Simulation summary

Mo₃Pd₂N (space group P4₁32) by r2SCAN meta-GGA → unscreened plasma energy of free electrons 1.48 eV, lowest plasmon 11.60 eV, plasmonic quality −ε1/ε2 at 633 nm 0.07, sunlight absorbed by an opaque piece 34 %, daylight through a 10 nm film 11 %, mean interband ε2 from 800 to 2500 nm 67
MgRh₂ (space group P6₃/mmc) by r2SCAN meta-GGA → unscreened plasma energy of free electrons 4.89 eV, least unscreened plasma energy over polarisations 3.36 eV, lowest plasmon 9.45 eV, plasmonic quality −ε1/ε2 at 633 nm 0.27, sunlight absorbed by an opaque piece 34 %, daylight through a 10 nm film 20 %
Pd₅Au₅Zn₂ (space group C2/m) by r2SCAN meta-GGA → unscreened plasma energy of free electrons 5.84 eV, least unscreened plasma energy over polarisations 5.65 eV, plasmonic quality −ε1/ε2 at 633 nm 0.50, sunlight absorbed by an opaque piece 34 %, daylight through a 10 nm film 30 %, width of hyperbolic range 0.00 eV
WMo₃ (space group Cmmm) by r2SCAN meta-GGA → unscreened plasma energy of free electrons 8.15 eV, least unscreened plasma energy over polarisations 8.05 eV, lowest plasmon 11.03 eV, sunlight absorbed by an opaque piece 35 %, daylight through a 10 nm film 14 %, width of hyperbolic range 0.00 eV
Mg3Ag3Au2 (space group Pmmm) by r2SCAN meta-GGA → unscreened plasma energy of free electrons 7.81 eV, least unscreened plasma energy over polarisations 7.69 eV, lowest plasmon 7.59 eV, plasmonic quality −ε1/ε2 at 633 nm 2.9, sunlight absorbed by an opaque piece 14 %, daylight through a 10 nm film 36 %
Hf₃Pt₃Zn₂ (space group P6₃/mcm) by r2SCAN meta-GGA → unscreened plasma energy of free electrons 3.56 eV, least unscreened plasma energy over polarisations 3.39 eV, lowest plasmon 15.34 eV, plasmonic quality −ε1/ε2 at 633 nm 0.09, sunlight absorbed by an opaque piece 42 %, daylight through a 10 nm film 22 %
Sc₆Se₂S₃ (space group C2/m) by r2SCAN meta-GGA → unscreened plasma energy of free electrons 2.54 eV, least unscreened plasma energy over polarisations 1.93 eV, lowest plasmon 18.76 eV, plasmonic quality −ε1/ε2 at 633 nm 0.53, sunlight absorbed by an opaque piece 41 %, daylight through a 10 nm film 41 %
La2Rh2Ga (space group C2/c) by r2SCAN meta-GGA → unscreened plasma energy of free electrons 2.40 eV, least unscreened plasma energy over polarisations 2.25 eV, lowest plasmon 11.48 eV, sunlight absorbed by an opaque piece 44 %, daylight through a 10 nm film 24 %, width of hyperbolic range 0.00 eV
PtSiBi (space group C2/m) by r2SCAN meta-GGA → unscreened plasma energy of free electrons 4.87 eV, least unscreened plasma energy over polarisations 4.17 eV, lowest plasmon 17.80 eV, sunlight absorbed by an opaque piece 41 %, daylight through a 10 nm film 18 %, width of hyperbolic range 0.00 eV
TaMoTe4 (space group Pmn21) by r2SCAN+rVV10 → unscreened plasma energy of free electrons 2.27 eV, least unscreened plasma energy over polarisations 1.29 eV, lowest plasmon 18.92 eV, sunlight absorbed by an opaque piece 58 %, daylight through a 10 nm film 39 %, width of hyperbolic range 0.00 eV
Ni₉Sn₂Te (space group P4/mmm) by r2SCAN meta-GGA → unscreened plasma energy of free electrons 2.76 eV, least unscreened plasma energy over polarisations 1.88 eV, lowest plasmon 16.67 eV, plasmonic quality −ε1/ε2 at 633 nm 0.57, sunlight absorbed by an opaque piece 38 %, daylight through a 10 nm film 28 %
Zr₄AuZn (space group P4/mmm) by r2SCAN meta-GGA → unscreened plasma energy of free electrons 3.44 eV, least unscreened plasma energy over polarisations 2.96 eV, lowest plasmon 15.09 eV, sunlight absorbed by an opaque piece 41 %, daylight through a 10 nm film 18 %, width of hyperbolic range 0.00 eV